Calculated properties

## aqueous reaction H2O + H12OSi6 (SMILES O[SiH]1[SiH2][SiH2][SiH2][SiH2][SiH2]1) → SiH(OH)2(SiH2SiH2SiH2SiH2SiH3), undissociated molecules at 1 mol/L in pure water, no explicit solvent
DLPNO-CCSD(T)/CBS//B3LYP-D4 plus ωB97M-V/SMD solvation results
remark: checked against only a few measurements
Gibbs energy of reaction at 25 °C: -72.2 kJ/mol

## cubic elemental tantalum (space group Im-3m), Pd randomly substituted for Ta, 12.0 per 100 lattice sites
GGA-PBEsol results
shortest distance from Pd to the nearest Pd: 2.79 Å
shortest distance from Pd to the nearest Ta: 2.71 Å
shortest distance from Ta to the nearest Ta: 2.73 Å

## clean (10-10) surface of AlN, surface Al atom (bonded to 4 N, and to Ga of the adsorbate; 1.0 Å below the adsorbate-free surface's top heavy atom) beside reacted GaEt3 (split into C4H10Ga (on Al and N) and C2H5 (on Al)), coverage 1.08 per nm²
r²SCAN on r²SCAN+rVV10 geometries results
remark: other products may be lower
Bader charge of Al (ground state): 2.40 e
Bader charge of Al (with the core hole, counting its charge): 2.69 e

## reaction Ru(C6H6)(chd)* → Ru(chd)* + C6H6* on Ru(10-11), chd: 1,3-cyclohexadiene
RPBE//rev-vdW-DF2 results
remark: this method puts whole depositions too far uphill; an adsorbate's ring lies on the surface, and has nearly left its metal
reaction energy (each species adsorbed separately): -2.12 eV

## perovskite SrHfO3 supercell of 8 formula units with 1 Hf replaced by Zn and another 2 by Ta, lowest arrangement found, stress-free, space group P-1, pseudocubic axes a ≤ b ≤ c
PBEsol on r²SCAN+rVV10 geometries results
remark: not checked against measurements
mean Born effective charge of Sr along a: 2.54 e
mean Born effective charge of Sr along b: 2.51 e
mean Born effective charge of Sr along c: 2.55 e
mean Born effective charge of Zn along a: 2.65 e
mean Born effective charge of Zn along b: 2.85 e
mean Born effective charge of Zn along c: 2.84 e

## first transition state in the aqueous oxidation of the Si-H bond of SiH(GeH3)(OH)-H (a cluster model of SiGe) by H2O2, 3 further explicit waters, etchant at 1 mol/L, multistep oxidation; at this point: Si-O forms and 2 H transfers
B3LYP-D4/C-PCM results
Si-H distance (bond to the leaving group): 1.488 Å
magnitude of the imaginary frequency: 518 cm-1
Si-O distance (forming bond): 1.908 Å
angle between the forming bond and the bond to the leaving group: 88 degrees

## a single Ag adatom on Nb(100)
transition-state theory on r²SCAN+rVV10 results
remark: this method missed its lab check on barriers
rate per path of hopping in the easiest direction (25 °C): 1800 s⁻¹
rate per path of hopping in the easiest direction (100 °C): 110000 s⁻¹
rate per path of hopping in the easiest direction (250 °C): 1.3e+07 s⁻¹
rate per path of hopping in the easiest direction (400 °C): 1.8e+08 s⁻¹

## atomic N adsorbed on α-quartz SiO2(10-10) with 7.6 vicinal silanols per nm², coverage 0.76 per nm²
ωB97M-V//r²SCAN+rVV10 results
remark: the same calculation in r2SCAN+rVV10 missed its lab check; at best metastable, as a reacted form is lower in r2SCAN+rVV10; a bond of the surface opens
adsorption energy (negative if bound): -0.20 eV
adsorption energy (against half a free N2 molecule): 4.81 eV